We ran r²SCAN+rVV10 on YCuO₂(112̄0) grown on barium zirconate (100), lattice match 2 and found that its W_sep is 1.64 J m⁻², its shortest nearest-neighbor distance across the interface is 2.36 Å and its interface dipole potential step ΔV is -0.157 eV.

We ran r²SCAN+rVV10 on orthorhombic strontium zirconate (010) grown on AlInP₂(100) [zincblende (110)], lattice match 4 and found that its W_sep is 1.36 J m⁻², its shortest nearest-neighbor distance across the interface is 1.79 Å and its interface dipole potential step ΔV is -2.35 eV.

We ran r²SCAN+rVV10 on copper(100) grown on Gd₃NbO₇(010) (remark: this method failed a lab check: work of separation) and found that its W_sep is 0.990 J m⁻².

We ran r²SCAN+rVV10 on Cu₂CdSiS₄(010) grown on ε-GaSe(0001) and found that its W_sep is 0.284 J m⁻², its shortest nearest-neighbor distance across the interface is 3.24 Å and its interface dipole potential step ΔV is 0.216 eV.

We ran r²SCAN+rVV10 on lead sesquioxide (101̄) grown on titanium nickel tin (110) and found that its W_sep is 3.98 J m⁻², its shortest nearest-neighbor distance across the interface is 1.80 Å and its interface dipole potential step ΔV is 0.192 eV.

When R3m InGaZnO4(11-20) on Pnnm RuAs2(010) is calculated with r²SCAN+rVV10, the W_sep is 1.07 J m⁻², the shortest nearest-neighbor distance across the interface is 1.77 Å and the interface dipole potential step ΔV is -0.581 eV.

We ran r²SCAN+rVV10 on praseodymium dihydride (111) grown on ruthenium aluminide (100) and found that its W_sep is 3.21 J m⁻², its shortest nearest-neighbor distance across the interface is 1.71 Å and its work function difference (PrH₂ minus RuAl) is -1.56 eV.

We ran r²SCAN+rVV10 on tungsten disulfide (0001) grown on calcium scandate (100) and found that its W_sep is 0.425 J m⁻², its shortest nearest-neighbor distance across the interface is 3.04 Å and its interface dipole potential step ΔV is 0.279 eV.

When Ca₃VN₃(010) grown on MgMoN₂(0001) is calculated with r²SCAN+rVV10, the W_sep is 1.34 J m⁻², the shortest nearest-neighbor distance across the interface is 2.17 Å and the interface dipole potential step ΔV is -1.63 eV.

We ran r²SCAN+rVV10 on PtSn(101̄0) grown on cubic lanthanum oxide (110) (remark: this method failed a lab check: work of separation) and found that its W_sep is 1.46 J m⁻².

When Cs₂PtC₂(101̄0) grown on manganese telluride (101̄2) is calculated with r²SCAN+rVV10, the W_sep is 0.230 J m⁻², the shortest nearest-neighbor distance across the interface is 3.92 Å and the interface dipole potential step ΔV is -1.76 eV.

When potassium(110) grown on HfRu(110) is calculated with r²SCAN+rVV10, the W_sep is 1.13 J m⁻², the shortest nearest-neighbor distance across the interface is 3.19 Å and the work function difference (K minus HfRu) is -2.03 eV.